Computed values

| Compound | System | Theory | Remark | Result |
|---|---|---|---|---|
| the aqueous cleavage of the Si-H bond of SiH(SiH3)2-H (a cluster model of silicon) by water | no further explicit waters, etchant at 1 mol/L, direct path with no adduct | ωB97M-V/SMD//B3LYP-D4 | this method missed its lab check | reactant complex (RC) electronic energy relative to infinitely separated reactants -8.7 kJ mol⁻¹; electronic energy of the transition state relative to the separated reactants (Si-O forms, Si-H breaks and H transfer) 158.9 kJ/mol; electronic energy of the product complex relative to the isolated reactants -35.0 kJ mol⁻¹ |
| wet-etch step in which aqueous H$_{3}$O⁺ cleaves the Si-Si bond of the Si cluster model SiH(SiH$_{3}$)(OH)-SiH$_{3}$ by acid hydrolysis | 3 added explicit waters, c(etchant) = 1 mol/L, along the associative path | ωB97M-V/SMD//B3LYP-D4 | this method missed its lab check; probably too high, as the hydronium must stay beside the bond | reactant complex (RC) electronic energy relative to infinitely separated reactants -33.0 kJ mol⁻¹; electronic energy of TS1 (Si–O bond formation and H transfer) relative to the separated reactants -4.7 kJ mol⁻¹; electronic energy of the second transition state relative to the separated reactants (Si-Si breaks and 2 H transfers) 85.2 kJ/mol; electronic energy of the product complex relative to the isolated reactants -112.9 kJ mol⁻¹ |
| HF$_{2}$⁻ attack on a Ge(SiH$_{3}$)$_{2}$F-SiH$_{3}$ cluster representing SiGe with Ge–Si bond rupture in aqueous medium | extra explicit H2O: 3, etchant: 1 mol/L, pathway: direct, no adduct | ωB97M-V/SMD//B3LYP-D4 | this method missed its lab check | reactant complex (RC) electronic energy relative to infinitely separated reactants -41.0 kJ mol⁻¹; electronic energy of the transition state relative to the separated reactants (Ge-F forms, Si-F forms, Ge-Si breaks and H transfer) 95.2 kJ/mol; electronic energy of the product complex relative to the isolated reactants -66.5 kJ mol⁻¹ |
| Si–N bond cleavage by H$_{3}$PO$_{4}$ together with H$_{3}$O⁺ in the silicon nitride cluster model Si(NH$_{2}$)$_{3}$-NHSiH$_{3}$ in aqueous solution | 3 more waters included explicitly, 1 mol dm⁻³ etchant with its components already associated, proceeds associatively | ωB97M-V/SMD//B3LYP-D4 | this method missed its lab check | reactant complex (RC) electronic energy relative to infinitely separated reactants -107.7 kJ mol⁻¹; electronic energy of the first transition state (Si-O bond formation) relative to the separated reactants -104.6 kJ mol⁻¹; relative electronic energy of the first intermediate (adduct, separated reactants = 0) -187.6 kJ mol⁻¹; ΔE(TS2, H transfer) relative to separated reactants -163.2 kJ mol⁻¹; relative electronic energy of the second intermediate (adduct, separated reactants set to zero) -191.8 kJ mol⁻¹; electronic energy of TS3 (Si–O bond formation) relative to separated reactants -171.9 kJ mol⁻¹ |
| aqueous cleavage of the Si-As bond of SiH2(OH)-AsH2 (a cluster model of arsenic-doped silicon) by HF | 3 added explicit waters, c(etchant) = 1 mol/L, along the associative path | ωB97M-V/SMD//B3LYP-D4 | this method missed its lab check | reactant complex (RC) electronic energy relative to infinitely separated reactants -27.2 kJ mol⁻¹; electronic energy ΔE of transition state 1 (2 hydrogen transfers and Si–F bond formation) referenced to the free reactants 1.8 kJ mol⁻¹; ΔE$_{elec}$ of the intermediate (adduct) vs. separated reactants -6.0 kJ mol⁻¹; electronic energy change from the separated reactants to the second transition state, in which the Si–As bond is cleaved and 2 H transfers take place 11.3 kJ mol⁻¹; electronic energy of the product complex relative to the isolated reactants -106.6 kJ mol⁻¹ |
| Si–O scission in Si(OH)$_{2}$F-OH by H$_{3}$PO$_{4}$(aq) | 3 added explicit waters, c(etchant) = 1 mol/L, along the associative path | ωB97M-V/SMD//B3LYP-D4 | this method missed its lab check | reactant complex (RC) electronic energy relative to infinitely separated reactants -52.0 kJ mol⁻¹; electronic energy of the first transition state (Si-O bond formation) relative to the separated reactants -35.0 kJ mol⁻¹; relative electronic energy of the first intermediate (adduct, separated reactants = 0) -44.0 kJ mol⁻¹; ΔE(TS2, H transfer) relative to separated reactants -28.2 kJ mol⁻¹; relative electronic energy of the second intermediate (adduct, separated reactants set to zero) -42.8 kJ mol⁻¹; electronic energy of the silicon–oxygen bond cleavage transition state (TS3) referenced to the infinitely separated reactants -31.4 kJ mol⁻¹ |
| Si-N cleavage reaction in silicon nitride wet etching by aqueous HF$_{2}$⁻ (model cluster Si(NHSiH$_{3}$)(NH$_{2}$)$_{2}$-NH$_{2}$) | 3 added explicit waters, c(etchant) = 1 mol/L, along the associative path | ωB97M-V/SMD//B3LYP-D4 | this method missed its lab check | reactant complex (RC) electronic energy relative to infinitely separated reactants -49.8 kJ mol⁻¹; electronic energy of the first transition state (Si-F bond formation) relative to the separated reactants -49.8 kJ mol⁻¹; ΔE$_{elec}$ of the intermediate (adduct) vs. separated reactants -109.7 kJ mol⁻¹; electronic energy change from the isolated reactants to transition state 2 (Si-N bond dissociation) -76.6 kJ mol⁻¹; electronic energy of the product complex relative to the isolated reactants -100.8 kJ mol⁻¹ |
| the aqueous cleavage of the Si-O bond of Si(NH2)2(OH)-OSiH3 (a cluster model of silicon oxynitride) by acid hydrolysis with H3O⁺ | 3 further explicit waters, etchant at 1 mol/L, associative path | ωB97M-V/SMD//B3LYP-D4 | this method missed its lab check | reactant complex (RC) electronic energy relative to infinitely separated reactants -79.9 kJ mol⁻¹; electronic energy of the first transition state (Si-O bond formation) relative to the separated reactants -73.1 kJ mol⁻¹; relative electronic energy of the first intermediate (adduct, separated reactants = 0) -94.8 kJ mol⁻¹; ΔE(TS2, H transfer) relative to separated reactants -81.3 kJ mol⁻¹; relative electronic energy of the second intermediate (adduct, separated reactants set to zero) -83.2 kJ mol⁻¹; electronic energy of TS3 (2 H transfers) relative to the separated reactants -75.9 kJ mol⁻¹ |